Within HSE06, sodium hexafluorobismuthate [Fm-3m, cubic] is found to have a computed widest band gap in the vicinity of the Fermi level of 5.398 eV and a computed highest occupied to lowest unoccupied eigenvalue gap of 5.087 eV.
Within PBE, WCu5 [P6322] is found to have a volume of 12.8 Å^3/atom.
Within PBE, the barium hafnium oxide BaHf₃O₆ [R3m, rhombohedral] is found to have an electronic density of states near the Fermi level (within about 0.4 eV) of 0.431 states/eV per atom.
Within PET-OMat-S (machine-learned potential), GeSiW [I4mm, tetragonal] is found to have a GH of 138.9 GPa, a polycrystalline Young's modulus (Hill) of 334.7 GPa, a C11 of 326.0 GPa, a C12 of 137.5 GPa, a C13 of 91.78 GPa and a C33 of 410.2 GPa.
θ-CuGa₂ (biaxially strained by -0.75% in the (001) plane) was studied in PBEsol, where its electronic density of states near the Fermi level (within about 0.4 eV) equals 0.263 states/eV per atom.
Experiment gives bulk ScN (rock-salt, Fm-3m) a smallest direct gap of 2.1 eV. The (001) surface of rock-salt ScN [Fm-3m] (15.8 Å film) was studied in r²SCAN+D3(BJ)-ATM, where its computed minimum direct energy gap equals 0.313 eV.
The (100) surface of W-Mo-Ni compound WMo₂Ni₂ [C2/m, monoclinic] (thickness t = 11.9 Å) was studied in PBE, where its vacuum work function equals 4.24 eV.
Within PBEsol, the (110) surface of Ti-Ru-Ni-Ga compound TiRuNiGa [P4mm, tetragonal] (thickness t = 4.3 Å) is found to have a ⟨dNN⟩ of 2.449 Å, a film thickness t from the outermost nuclear positions of 2.626 Å and a minimum interatomic distance of 2.424 Å.